Computed values

Compound & System & Theory & Result \\
\hline
bare monoclinic ZrO$_{2}$(001) substrate & ordered monolayer of the alcohol C12H26O (R-OH → RO* + H*, R = dodecyl, H* on a surface anion), Γ = 3.73 molecules nm⁻², 1/cell & rev-vdW-DF2 & number of gauche bonds in the tails 0 per cell; mean number of bonds to the surface 2 per molecule; mean bond length from the molecule's O to the surface's Zr 2.18 Å \\
clean (1-102) facet of α-phase Al$_{2}$O$_{3}$ & ordered monolayer of the thiol C12H26S (R-SH → RS* + H*, R = dodecyl, H* on a surface anion), Γ = 4.11 molecules nm⁻², 1/cell & rev-vdW-DF2 & number of gauche bonds in the tails 0 per cell; mean number of bonds to the surface 1 per molecule; bond length from the molecule's S to the surface's Al 2.31 Å \\
pristine (100) face of MgO & ordered monolayer of the sulfonic acid C4H10O3S (R-SO3H → RSO3* + H*, R = butyl, H* on a surface anion), Γ = 3.79 molecules nm⁻², 1/cell & rev-vdW-DF2 & number of gauche bonds in the tails 0 per cell; mean number of bonds to the surface 2 per molecule; mean bond length from the molecule's O to the surface's Mg 2.06 Å \\
clean aluminum (111) surface & ordered monolayer of the thiol C11H25NS (R-SH → RS* + ½ H2, R = 11-aminoundecyl), Γ = 3.63 molecules nm⁻², 1/cell & rev-vdW-DF2 & number of gauche bonds in the tails 0 per cell; mean number of bonds to the surface 2 per molecule; mean bond length from the molecule's S to the surface's Al 2.45 Å \\